DFT results

[PBEsol] cubic Co3O4: unit-cell parameter a = 7.975 Å, density ρ = 6.307 g/cm3, mean nearest-neighbour (NN) spacing = 1.898 Å [measured: a = 8.063 Å (spinel, calcined catalyst powder, 36.8 nm crystallites, XRD), density = 6 g/cm³]